Relaxed structures from a DFT study of these cases:
- tricarbonyl(trimethylenemethane)ruthenium adsorbed on a full inhibitor layer of pyridine (bound by pyridine → pyridine*; 1.9 per nm²) on a disordered RuO2 layer on Ru(0001), with 3.8 OH per nm² (a model of ruthenium's native oxide)
- the reaction Ru(tmm)(CO)3 → Ru(tmm)(CO)2* + CO (Ru(tmm)(CO)3 = tricarbonyl(trimethylenemethane)ruthenium) at a full inhibitor layer of pyridine (bound by pyridine → pyridine*; 1.9 per nm²) on a disordered RuO2 layer on Ru(0001), with 3.8 OH per nm² (a model of ruthenium's native oxide)
- the reaction O-H* + Ru(tmm)(CO)3 → O-Ru(CO)3(tmm·H)* (Ru(tmm)(CO)3 = tricarbonyl(trimethylenemethane)ruthenium) at a full inhibitor layer of pyridine (bound by pyridine → pyridine*; 1.9 per nm²) on a disordered RuO2 layer on Ru(0001), with 3.8 OH per nm² (a model of ruthenium's native oxide)
- the reaction [C5H5N]* + Ru(tmm)(CO)3 → [C5H5N]Ru(tmm)(CO)2* + CO (Ru(tmm)(CO)3 = tricarbonyl(trimethylenemethane)ruthenium) at a full inhibitor layer of pyridine (bound by pyridine → pyridine*; 1.9 per nm²) on a disordered RuO2 layer on Ru(0001), with 3.8 OH per nm² (a model of ruthenium's native oxide)
- tricarbonyl(trimethylenemethane)ruthenium adsorbed on a full inhibitor layer of pyridine (bound by pyridine → pyridine*; 1.9 per nm²), less one molecule per cell, on a disordered RuO2 layer on Ru(0001), with 3.8 OH per nm² (a model of ruthenium's native oxide)
- the reaction Ru(tmm)(CO)3 → Ru(tmm)(CO)2* + CO (Ru(tmm)(CO)3 = tricarbonyl(trimethylenemethane)ruthenium) at a full inhibitor layer of pyridine (bound by pyridine → pyridine*; 1.9 per nm²), less one molecule per cell, on a disordered RuO2 layer on Ru(0001), with 3.8 OH per nm² (a model of ruthenium's native oxide)
- the reaction O-H* + Ru(tmm)(CO)3 → O-Ru(CO)3(tmm·H)* (Ru(tmm)(CO)3 = tricarbonyl(trimethylenemethane)ruthenium) at a full inhibitor layer of pyridine (bound by pyridine → pyridine*; 1.9 per nm²), less one molecule per cell, on a disordered RuO2 layer on Ru(0001), with 3.8 OH per nm² (a model of ruthenium's native oxide)
- the reaction [C5H5N]* + Ru(tmm)(CO)3 → [C5H5N]Ru(tmm)(CO)2* + CO (Ru(tmm)(CO)3 = tricarbonyl(trimethylenemethane)ruthenium) at a full inhibitor layer of pyridine (bound by pyridine → pyridine*; 1.9 per nm²), less one molecule per cell, on a disordered RuO2 layer on Ru(0001), with 3.8 OH per nm² (a model of ruthenium's native oxide)

They can include metastable forms and reference structures, such as a clean host or a free molecule. Learned potentials proposed many of the starting structures, and made any amorphous part.

A slab (C16H22N2O37Ru92, net moment 5.7 μB), relaxed in r2SCAN+rVV10 with the first 25 atoms held:
169
Lattice="13.485 0 0 -6.7425 11.6784 0 0 0 27.5" pbc="T T F"
Ru 1.348 0.779 6
Ru 4.045 0.779 6
Ru 6.742 0.779 6
Ru 9.439 0.779 6
Ru 12.136 0.779 6
Ru 0 3.114 6
Ru 2.697 3.114 6
Ru 5.394 3.114 6
Ru 8.091 3.114 6
Ru 10.788 3.114 6
Ru -1.349 5.45 6
Ru 1.348 5.45 6
Ru 4.045 5.45 6
Ru 6.742 5.45 6
Ru 9.439 5.45 6
Ru -2.697 7.786 6
Ru 0 7.786 6
Ru 2.697 7.786 6
Ru 5.394 7.786 6
Ru 8.091 7.786 6
Ru -4.046 10.121 6
Ru -1.349 10.121 6
Ru 1.348 10.121 6
Ru 4.045 10.121 6
Ru 6.742 10.121 6
Ru 5.388 1.562 8.028
Ru 1.342 3.896 8.032
Ru 9.423 3.875 8.023
Ru -2.677 6.223 8.022
Ru -0.023 6.24 8.035
Ru 2.725 6.235 8.047
Ru 8.083 6.244 8.035
Ru -4.044 8.547 8.044
Ru -1.352 8.567 8.043
Ru 1.35 8.567 8.034
Ru 6.743 8.559 8.018
Ru -5.372 10.917 8.035
Ru -2.706 10.893 8.038
Ru 0.01 1.541 8.069
Ru 10.78 1.535 8.074
Ru 2.671 1.568 8.074
Ru 8.101 1.551 8.079
Ru -1.357 3.895 8.059
Ru 4.044 3.899 8.055
Ru 6.75 3.87 8.055
Ru 5.398 6.22 8.057
Ru 4.073 8.594 8.071
Ru -0.002 10.895 8.06
Ru 2.712 10.882 8.097
Ru 5.392 10.915 8.071
Ru 9.437 5.416 10.019
Ru 1.339 5.524 10.027
Ru 6.678 0.749 10.107
Ru 4.043 0.868 10.106
Ru 5.388 3.087 10.115
Ru 10.736 3.085 10.058
Ru -0.029 3.179 10.079
Ru 6.763 5.4 10.085
Ru 4.089 5.464 10.147
Ru -2.699 7.726 10.088
Ru 5.419 7.707 10.15
Ru -0.025 7.798 10.107
Ru 2.766 7.791 10.096
Ru 8.152 7.785 10.131
Ru 1.245 10.024 10.142
Ru -3.977 10.057 10.112
Ru -1.305 10.129 10.139
Ru 6.828 10.24 10.056
Ru 1.312 0.831 10.216
Ru 12.177 0.823 10.177
Ru 9.434 0.853 10.226
Ru 8.11 3.033 10.176
Ru 2.619 3.171 10.15
Ru -1.306 5.444 10.2
Ru 4.245 10.063 10.282
O 2.591 10.746 11.391
O -0.673 4.228 11.789
O -2.787 9.832 11.847
O 9 2.118 11.922
O 9.513 5.033 11.919
O 6.531 0.537 12.02
O 4.009 1.303 11.988
O 1.149 6.047 11.987
O 2.267 3.442 12.106
O 6.727 5.066 12.059
O 5.614 7.468 12.084
O 2.955 7.925 12.075
O 1.317 1.037 12.24
O 11.959 1.168 12.156
O 8.416 7.639 12.156
Ru 6.797 8.968 12.248
O 5.074 10.013 12.229
Ru 4.149 3.244 12.377
O 4.112 5.282 12.363
Ru 6.522 11.414 12.358
Ru -3.913 11.51 12.357
Ru 7.036 2.327 12.642
Ru -3.045 7.973 12.633
Ru -2.177 5.453 12.716
Ru -0.311 7.453 12.66
Ru 1.665 9.334 12.656
Ru -0.852 10.381 12.755
O -5.415 10.28 12.909
Ru 8.168 5.795 13.129
Ru 0.844 4.498 13.153
Ru 2.618 6.403 13.24
Ru 5.725 6.042 13.45
O 5.427 2.677 13.59
O -1.474 8.651 13.589
O 8.04 3.868 13.704
O 11.026 3.831 13.778
O -0.55 5.81 13.777
O -3.463 6.453 13.806
O 1.252 7.8 13.813
O 0.726 10.515 13.785
Ru 11.951 2.104 13.907
O -2.435 11.245 13.87
Ru 9.49 2.577 14.001
O 0.113 2.986 14.021
H 4.59 0.467 14.099
H 7.907 0.494 14.122
O 7.801 1.46 14.297
O 12.997 0.342 14.353
O 10.462 1.002 14.384
O 7.189 6.881 14.369
O 4.206 7.01 14.401
O 2.283 4.839 14.569
H 5.579 3.928 14.675
H 5.606 11.43 14.772
H 3.534 9.725 14.919
O 5.592 4.863 14.958
H 4.149 6.655 15.301
H 1.853 5.168 15.373
H 5.249 9.269 15.402
C 4.301 9.712 15.688
H 7.753 4.169 15.808
N 9.544 3.135 15.984
H -1.384 8.5 16.084
H 11.305 2.107 16.368
H -1.575 6.027 16.435
H 2.179 11.178 16.386
C 8.57 3.924 16.476
C -0.549 7.919 16.451
H 0.77 9.612 16.522
C -0.65 6.552 16.645
C 0.661 8.551 16.69
C 4.254 10.688 16.731
C 10.572 2.794 16.78
C 0.477 5.872 17.095
N 1.754 7.906 17.13
C 2.949 11.093 17.146
H 0.458 4.802 17.271
C 1.647 6.577 17.327
H 6.165 10.069 17.564
H 2.535 6.079 17.695
Ru 3.567 8.995 17.702
C 8.618 4.415 17.769
C 5.185 10.467 17.803
C 4.711 7.515 17.888
H 9.598 0.086 17.991
O 5.511 6.695 18.031
C 10.68 3.256 18.078
H 7.812 5.054 18.106
C 9.691 4.088 18.584
H 11.528 2.949 18.676
H 5.141 11.117 18.669
C 3.082 9.075 19.52
H 9.755 4.468 19.596
O 2.853 9.199 20.641
